Computed values

a single Nb adatom at a B step (with a triangular microfacet) of Pt(111) was studied in RPBE (remark: the same calculation in r2SCAN+rVV10 missed its lab check on barriers; the adatom is metastable, as it's lower once it enters or rearranges the surface; the program warned about an electronic state), where its hopping barrier along the step's foot equals 0.484 eV, its barrier for descending the step by exchange, from its upper edge equals 0.096 eV and its Ehrlich-Schwoebel barrier by exchange (descent saddle less terrace saddle) equals 0.139 eV.

Within r2SCAN+rVV10, a shorted BaTiO<sub>3</sub>-based FeCAP (P4mm phase, (001) orientation) with Al(001) electrodes (16 cation planes thick, ending in TiO2 below and BaO above, fcc Al strained to fit the film, started as one domain, polarized away from the top interface) (remark: not checked against measurements; an electrode reconstructed) is found to have an out-of-plane strain in the film's middle (relative to the bulk at the same in-plane lattice) of -0.4 %.

Within DD-r2SCAN + one-dimensional multiphonon theory with HSE06 coupling, Mg on Al's site in θ-Al2O3 (C2/m) (on the Al site with 6 O neighbours at a mean 1.93 Å, net spin 1 μB at charge 0 and 0 μB at charge -1) (remark: from an extrapolated curve; near or past the s-wave limit, so it only shows fast capture; such values missed their lab check badly, and real capture can be far faster) is found to have a direct multiphonon capture cross-section at 300 K (hole capture at charge -1) of 9.3e-12 cm².

An O atom (bonded to 2 Ga and 1 Zn at 1.79 to 2.00 Å) in amorphous Ga-Zn-O with Ga:Zn = 5:1 (melt-quench model no. 8, without defects) was studied in r2SCAN with semicore states (remark: such values missed their lab check; a learned potential made the glass), where its quadrupole coupling C_Q of ¹⁷O equals 5.68 MHz.

Within DFT-PBEsol, the band of the O-H stretch of weakly hydrogen-bonded OH bonded to Hf and Si (one mode per cell) at the reacting site after the step O-HfCl3* + iPrOH → O-HfCl2(OiPr)* + HCl (earlier: HfCl4 binds at O-H and loses Cl as HCl) on α-cristobalite SiO<sub>2</sub>(101) surface with 4.9 single silanol groups per nm² (lateral cell size 1.6 nm²) (remark: not checked against measurements; another conformer than in r2SCAN+rVV10; the product may have lower forms; rough, from few k-points) is found to have an infrared intensity (per cell, summed over both in-plane directions) of 860 km/mol.

Within optB86b-vdW on r2SCAN geometries, Ru in solid solution in TaN (P-62m) (chemical potentials bounded by the elemental phases or spontaneous vacancy formation, competing compounds not considered) (remark: not checked against measurements; may not be converged with the cell's size; this route is in doubt) is found to have an equilibrium activation energy of diffusion as an interstitial, from its most stable site (Ta-rich) of 6.63 eV and an equilibrium activation energy of diffusion as an interstitial, from its most stable site (N-rich) of 9.31 eV.

Pca2₁ HfO<sub>2</sub> with 6.25% Ca on cation sites, compensated by vacancies on 3.12% of O sites ((111) epitaxial film, biaxial strain of +2%, alloy modelled by one Hf<sub>30</sub>Ca<sub>2</sub>O<sub>62</sub> SQS, spatially uniform switching where the spacer layers turn polar and the polar layers turn into spacers) was studied in HSE06 on r2SCAN+rVV10 geometries (remark: not checked against measurements), where its switching barrier equals 42.9 meV per formula unit.

the third transition state in the aqueous cleavage of the Si-O bond of SiF3-OSi(OH)3 (a cluster model of SiO2) by water (1 further explicit water, in pure water, associative path; at this point: H transfer) was studied in ωB97M-V/SMD//B3LYP-D4 (remark: the vibrations don't confirm a saddle), where its Si-O Wiberg bond order (bond to the leaving group) equals 0.49, its intrinsic atomic orbital charge on the central Si equals 2.02 e and its intrinsic atomic orbital charge on the leaving O equals -0.97 e.

Within DFT-r2SCAN, Re on Ga's site in Ga3AlP4 (P-43m) (an ordered alloy) is found to have a distance from the Re atom to its nearest neighbour, P (charge +2) of 2.32 Å, a displacement of the Re atom from the lattice site (charge +2) of 0.02 Å, a distance from the Re atom to its nearest neighbour, P (charge +1) of 2.32 Å, a displacement of the Re atom from the lattice site (charge +1) of 0.01 Å, a distance from the Re atom to its nearest neighbour, P (charge 0) of 2.31 Å and a displacement of the Re atom from the lattice site (charge 0) of 0.01 Å.

N on O's site next to a vacancy of In in bixbyite In2O3 (Ia-3) (on the In site with 6 O neighbours at a mean 2.19 Å, net spin 1 μB at charge +1 and 2 μB at charge 0, in a metastable form at charge +1) was studied in HISS (remark: one charge is never the lowest (negative U); such barriers missed their lab check, and real ones can be far lower), where its classical capture barrier from the configuration-coordinate curves (electron capture at charge +1) equals 0.03 eV and its Marcus capture barrier (electron capture at charge +1) equals 0.02 eV.

Substitutional Mn on the Ga site next to substitutional Li on the Ga site in GaN (charge -2, spin 2, about Cs symmetry, nucleus: N with 1 Mn at 1.85 Å, 2 Ga at 1.89 Å and 1 Li at 2.16 Å, 1.85 Å from the atom with the most spin) was studied in DFT-HSE06, where its principal ¹⁴N hyperfine value (smallest in size) equals 2.15 MHz, its principal ¹⁴N hyperfine value (middle in size) equals 3.52 MHz, its principal ¹⁴N hyperfine value (largest in size) equals -6.04 MHz and its core-polarization part of the isotropic ¹⁴N hyperfine coupling equals 2.02 MHz.

A Zn atom (neighbours O at 1.99, 2.01 and 2.06 Å; H at 1.56 Å; nearest metal Zn at 3.03 Å; 1.56 Å from the defect) at an O vacancy holding two H (charge 0; as two H on metals; the missing O was bonded to 3 In and 1 Zn; nearest metals In at 2.0 Å, In at 2.1 Å, Zn at 2.5 Å, In at 2.6 Å and Zn at 3.2 Å) in a-In–Ga–Zn–O with cation ratio In:Ga:Zn = 2:1:3 was studied in DFT-r2SCAN (remark: such values missed their lab check; a learned potential made the glass), where its quadrupole coupling C_Q of ⁶⁷Zn equals -23.6 MHz and its field-gradient asymmetry η equals 0.85.

The reaction Ge2H6(g) → Ge2H5* + H* (dissociative adsorption) at two top atoms that face each other across a trough (bare Si and bare Si) on otherwise H-covered Si(110) (1.25 nm² cell) was studied in rev-vdW-DF2//r2SCAN+rVV10 (remark: not checked against measurements), where its adsorption energy before reaction (negative if bound) equals -0.49 eV and its reaction energy (from the separated reactants to the product) equals -2.63 eV.

the reaction Ru(acac)2(CO)2* + H* → Ru(acac)(CO)2* + Hacac* on Ru(0001) precovered with 7.5 H per nm² (1.59 nm² cell, Hacac: acetylacetone (enol), acac: acetylacetonate) was studied in harmonic transition-state theory on optB88-vdW//rev-vdW-DF2 (remark: the same calculation in rev-vdW-DF2 missed its lab check on clean surfaces' barriers; only an estimate, as no saddle converged; may be too fast, as any rise to the separated fragments isn't counted), where its log10 of the forward rate constant in s⁻¹ (200 °C, per site at unit coverages) equals -0.3, its log10 of the forward rate constant in s⁻¹ (300 °C, per site at unit coverages) equals 2.5 and its log10 of the forward rate constant in s⁻¹ (400 °C, per site at unit coverages) equals 4.5.

Within LAK on r2SCAN geometries, an In atom (bonded to 5 O; to 6 O without the defect; 2.43 Å from the defect) at an O vacancy with one H 2.5 Å away (charge -1; as H on metal; the missing O was bonded to 4 In; the metals nearest to the vacant site are In at 1.6 Å, In at 1.9 Å, In at 2.4 Å, In at 2.6 Å and Zn at 3.6 Å) in amorphous In-Zn-O with In:Zn = 2:1 (remark: such values missed their lab check, which had only other elements; a learned potential made the glass; it may ionize in a larger cell; metals trap two of the electrons, and in HSE06 such forms are almost never as stable as charge +1) is found to have a quadrupole coupling C_Q of ¹¹⁵In of -58 MHz.

Within DD-RSH-CAM, substitutional Er on the Ga site in corundum-type Ga<sub>2</sub>O<sub>3</sub> (remark: this charge state isn't settled) is found to have a distance from the Er atom to its nearest neighbour, O (charge +2) of 2.05 Å, a displacement of the Er atom from the lattice site (charge +2) of 0.36 Å, a distance from the Er atom to its nearest neighbour, O (charge +1) of 2.08 Å, a displacement of the Er atom from the lattice site (charge +1) of 0.24 Å, a distance from the Er atom to its nearest neighbour, O (charge 0) of 2.11 Å and a displacement of the Er atom from the lattice site (charge 0) of 0.18 Å.

Within r2SCAN molecular dynamics, a recoiling P atom in GaP (F-43m) (bonded to 4 Ga, 144-atom cell at 0 K, kicked about 3° off [110], 33° from pointing at a bonded neighbour, on a line that passes 0.2 Å from the P atom 3.9 Å ahead, one trajectory after a recoil of 15.7 eV) is found to have a distance of the struck atom from its site (at 3.43 fs) of 0.34 Å, a distance of the struck atom from its site (at 5.79 fs) of 0.56 Å, a distance of the struck atom from its site (at 8.31 fs) of 0.78 Å, a distance of the struck atom from its site (at 12.7 fs) of 1.10 Å, a distance of the struck atom from its site (at 17.69 fs) of 1.38 Å and a distance of the struck atom from its site (at 25.9 fs) of 1.83 Å.

the gas-phase dissociative electron attachment e⁻ + InMe2(nBu) → InMe(nBu) + CH3⁻ was studied in CCSD(T)//ωB97X-D3(BJ) (remark: not checked against measurements), where its thermochemical threshold energy at 0 K equals 2.68 eV.

NH adsorbed on the Si-terminated CoSi<sub>2</sub>(111) surface pre-covered by 9.9 N nm⁻² (simulation cell of 1.12 nm² in the surface plane) was studied in rev-vdW-DF2 (remark: the surface itself rearranges; the layer rearranges into a higher form than its reference, and a lower one may exist; may include a further rebuilding of the surface), where its net Bader charge on the adsorbate equals -1.41 e, its work function change on adsorption equals -0.45 eV and its highest harmonic wavenumber of the adsorbate equals 3391 cm-1.

Within optB88-vdW//rev-vdW-DF2, the reaction MoH2Cp2* → MoHCp2* + H* on Mo(110) precovered with 11.4 H per nm² (simulation cell of 1.75 nm² in the surface plane) (remark: the same calculation in rev-vdW-DF2 missed its lab check on clean surfaces' barriers; an adsorbate's ring lies on the surface, and has nearly left its metal; an adsorbed state may be short-lived) is found to have an activation barrier from the adsorbed reactant of 0.13 eV.

Within r2SCAN+rVV10, W substituting for Al at the coincidence interface of Al3Sc(111) with two sheets of graphene (most stable site, one solute atom per 0.87 nm², matched at 3:16 surface cells, rotated by 30°, graphene strained by 1.8% and 1.8%) (remark: an idealized interface, with no sites tried inside the graphene) is found to have a shortest W-Al distance from the solute of 2.80 Å, a shortest W-Sc distance from the solute of 2.86 Å, a Bader charge of the W solute of -1.92 e and a Voronoi volume of the W solute of 16.3 Å³.

SiH2Cl adsorbed on Si-terminated tetragonal WSi2(112) precovered with 8.0 Cl per nm² (1.24 nm² cell) was studied in optB88-vdW//rev-vdW-DF2 (remark: the same calculation in rev-vdW-DF2 missed its lab check on clean surfaces; the surface itself rearranges; the layer rearranges into a higher form than its reference, and a lower one may exist; the layer has a lower arrangement that the search missed; may include a further rebuilding of the surface), where its formation energy (against SiH4(g), HCl(g) and H2(g)) equals -1.07 eV and its change in adsorption energy from the clean surface (positive if weaker) equals 0.69 eV.

The etch step *GeF + *O + HF(g) + HF(g) → *GeF-F + *O-H + HF(g) (HF splitting its H-F bond over GeF and O, with a second HF as the proton's relay) on fluorinated rutile GeO2(110), with 5.6 terminal F and 5.6 bridging F per nm² (1.07 nm² cell) was studied in RPBE//r2SCAN+rVV10 (remark: not checked against measurements; other bonds change too; sensitive to the slab's thickness), where its reaction energy (from the separated reactants to the separated products) equals 1.19 eV, its reaction energy (from the separated reactants to the adsorbed products, before desorption) equals 1.20 eV and its desorption energy of the gaseous product equals -0.02 eV.

Within LAK on r2SCAN geometries, an O atom (bonded to 3 In; 2.49 Å from the defect) at an O vacancy (charge +2; the missing O was bonded to 4 In; nearest metals In at 2.3 Å, In at 2.5 Å, In at 2.7 Å, In at 2.8 Å and Zn at 3.1 Å) in amorphous In-Zn oxide (In:Zn = 1:1) (remark: such values missed their lab check; a learned potential made the glass; includes a lasting rearrangement of the glass) is found to have a quadrupole coupling C_Q of ¹⁷O of 5.66 MHz.